Within TASK on r2SCAN geometries, InAlP2 in space group P-4m2 doped to 6.8×10²⁰ cm⁻³ with C on the P sublattice (3.12% of sites) (atomically ordered alloy, neutral dopants on a regular lattice, r2SCAN cell of the dopant-free crystal, SOC off) (remark: the same calculation in HSE06 missed its lab check) is found to have a hole effective mass from the plasma frequency of 0.667 m_e and a bare free-carrier plasmon energy of 1.19 eV. Within TASK on r2SCAN geometries, AlP (F-43m) at a substitutional Cd doping level of 7.6×10²⁰ cm⁻³ (Al-site dopant fraction x = 3.12%) (without spin-orbit coupling, periodic arrangement of neutral dopant atoms, undoped bulk r2SCAN cell dimensions) (remark: the same calculation in HSE06 missed its lab check; the mass is rough, as the band is strongly mixed) is found to have a hole effective mass from the plasma frequency of 0.677 m_e and a bare free-carrier plasmon energy of 1.24 eV. BAs (F-43m) at a substitutional Ge doping level of 5.7×10²⁰ cm⁻³ (As-site dopant fraction x = 1.56%) (without spin-orbit coupling, periodic arrangement of neutral dopant atoms, undoped bulk r2SCAN cell dimensions) was studied in LAK on r2SCAN geometries (remark: the same calculation in HSE06 missed its lab check), where its hole effective mass from the plasma frequency equals 0.348 m_e and its bare free-carrier plasmon energy equals 1.50 eV. Within LAK on r2SCAN geometries, SiGe (F-43m) at a substitutional Be doping level of 3.7×10²⁰ cm⁻³ (Si-site dopant fraction x = 1.56%) (atomically ordered alloy, neutral dopants on a regular lattice, r2SCAN cell of the dopant-free crystal, SOC off) (remark: the same calculation in HSE06 missed its lab check; the mass is rough, as the band is strongly mixed) is found to have a hole effective mass from the plasma frequency of 0.353 m_e and a bare free-carrier plasmon energy of 1.69 eV. Within TASK on r2SCAN geometries, Si-doped AlSb (F-43m, 6.25% of Sb sites substituted, 1.1×10²¹ cm⁻³) (ordered doping with neutral centers, lattice parameters constrained to undoped r2SCAN+rVV10 values, excluding spin-orbit coupling) (remark: the same calculation in HSE06 missed its lab check) is found to have a hole effective mass from the plasma frequency of 0.437 m_e and a bare free-carrier plasmon energy of 1.84 eV. Within LAK on r2SCAN geometries, AlSb (F-43m) at a substitutional Be doping level of 5.4×10²⁰ cm⁻³ (Al-site dopant fraction x = 3.12%) (ordered doping with neutral centers, lattice parameters constrained to undoped r2SCAN+rVV10 values, excluding spin-orbit coupling) (remark: the same calculation in HSE06 missed its lab check) is found to have a hole effective mass from the plasma frequency of 0.421 m_e and a bare free-carrier plasmon energy of 1.32 eV. Within LAK on r2SCAN geometries, AlAs (F-43m) at a substitutional Si doping level of 6.8×10²⁰ cm⁻³ (As-site dopant fraction x = 3.12%) (without spin-orbit coupling, periodic arrangement of neutral dopant atoms, undoped bulk r2SCAN cell dimensions) (remark: the same calculation in HSE06 missed its lab check; the mass is rough, as the band is strongly mixed) is found to have a hole effective mass from the plasma frequency of 0.574 m_e and a bare free-carrier plasmon energy of 1.28 eV. BP (F-43m) at a substitutional Ge doping level of 6.7×10²⁰ cm⁻³ (P-site dopant fraction x = 1.56%) (without spin-orbit coupling, periodic arrangement of neutral dopant atoms, undoped bulk r2SCAN cell dimensions) was studied in HSE06 on r2SCAN geometries (remark: this method missed its lab check), where its hole effective mass from the plasma frequency equals 0.421 m_e and its bare free-carrier plasmon energy equals 1.48 eV. Within LAK on r2SCAN geometries, thallium-doped Si3Ge (P-4m2) containing 7.5×10²⁰ cm⁻³ of substitutional Tl_Si (2.08% of that sublattice) (ordered alloy, periodic neutral dopants, site beside 2 Si and 2 Ge, undoped r2SCAN lattice, site symmetry mm2, no SOC) (remark: the same calculation in HSE06 missed its lab check; another form is close in energy, and other methods may prefer it; the band is ill-defined at some k-points; the mass is rough, as the band is strongly mixed) is found to have a hole effective mass from the plasma frequency of 0.383 m_e and a bare free-carrier plasmon energy of 1.65 eV. GaP (F-43m) with Mg on 6.25% of the Ga sites (1.5×10²¹ cm⁻³) (periodic array of neutral dopants, at the undoped r2SCAN lattice, no spin-orbit coupling) was studied in HSE06 on r2SCAN geometries (remark: this method missed its lab check), where its hole effective mass from the plasma frequency equals 0.513 m_e and its bare free-carrier plasmon energy equals 2.04 eV. Within LAK on r2SCAN geometries, BP (F-43m) at a substitutional Be doping level of 6.7×10²⁰ cm⁻³ (B-site dopant fraction x = 1.56%) (without spin-orbit coupling, periodic arrangement of neutral dopant atoms, undoped bulk r2SCAN cell dimensions) (remark: the same calculation in HSE06 missed its lab check) is found to have a hole effective mass from the plasma frequency of 0.416 m_e and a bare free-carrier plasmon energy of 1.49 eV.